First-principles data

* sodium (Im-3m), under 2 GPa pressure: DFT-PBEsol a-axis lattice constant 3.926 Å, crystallographic density D_x 1.262 g/cm³, mean nearest-neighbour (NN) spacing 3.400 Å, shortest Na–neighbor distance in the first coordination shell 3.400 Å, d_max from Na to its first coordination shell 3.400 Å, change in cell volume -16.61 %; vs measured: Na (Im-3m) at ambient pressure: a = 4.3 Å (298 K), density 970 kg/m³, or 0.97 g/cm³ (at STP)